[TASK] BaAu2SnSe4 (space group I222): mean electron effective mass = 0.56 m_e
[SCAN+rVV10] rhombohedral Lu₃InS₆ (lutetium indium sulfide) (space group R3): mean electron effective mass = 0.75 m_e
[r²SCAN+D3(BJ)] PoCl (space group C2/m): mean electron effective mass = 0.24 m_e
[GGA-PBEsol] Rb2NaAgTiS4 (space group C222): mean electron effective mass = 1.29 m_e
[r²SCAN] tetragonal Rb₂AuCl (rubidium gold chloride) (space group P4/mmm) (remark: doubtful): mean electron effective mass = 0.42 m_e
[GGA-PBEsol] rhombohedral MgSbO₃ (space group R-3): mean electron effective mass = 0.71 m_e
[r²SCAN] Zn3MoN4 (space group I-42m) (remark: doubtful): mean electron effective mass = 0.66 m_e
[GGA-PBEsol] cubic LiCu₃TiSe₄ (lithium copper titanium selenide) (space group P-43m): mean electron effective mass = 1.33 m_e
[rMS-RPBEl] tetragonal MgCdZn₂S₄ (magnesium cadmium zinc sulfide) (space group I-42m): mean electron effective mass = 0.21 m_e
[LDA] orthorhombic Zr₃TiN₄O₂ (space group Amm2) (remark: doubtful): mean electron effective mass = 0.31 m_e
[GGA-PBEsol] tetragonal CsRbCd₂As₂ (cesium rubidium cadmium arsenide) (space group P4mm) (remark: doubtful: the gap is so narrow that the bands may be inverted): mean electron effective mass = 0.06 m_e
[r²SCAN] Bi2CrAlO6 (space group R3): mean electron effective mass = 0.46 m_e
[GGA-PBEsol] rhombohedral BaCdSe₂O₆ (space group R-3) (remark: doubtful: two programs disagree under PBEsol): mean electron effective mass = 3.45 m_e
[HISS] BeZn3S2Se2 (space group Pm): mean electron effective mass = 0.23 m_e
[vdW-DF3-opt2] Cs2H2FBr3 (space group Fmm2): mean electron effective mass = 0.39 m_e
[r²SCAN] triclinic Cs₂ScInI₄Br₂ (space group P-1) (remark: doubtful): mean electron effective mass = 2.88 m_e
[r²SCAN] CdLa2SiO6 (space group R-3): mean electron effective mass = 0.77 m_e
[r²SCAN] ScHf2NbO8 (space group I-4): mean electron effective mass = 1.95 m_e
[r²SCAN+rVV10] triclinic Cd₃As₂O₈ (space group P-1): mean electron effective mass = 0.31 m_e
[mBJ] monoclinic SrSnS₂ (strontium tin sulfide) (space group Cm): mean electron effective mass = 0.24 m_e
[r²SCAN+D3(BJ)] trigonal BiTeF (space group P3m1) (remark: doubtful): mean electron effective mass = 0.24 m_e
[HSE06+D3(BJ)] HfZrS3Se (space group Cm) (remark: doubtful): mean electron effective mass = 0.57 m_e
[PBEsol+D3(BJ)] trigonal NaLiGeF₆ (space group P312): mean electron effective mass = 0.77 m_e
[mBEEF] tetragonal Sr₄PbS₅ (strontium lead sulfide) (space group I4/m) (remark: doubtful): mean electron effective mass = 0.30 m_e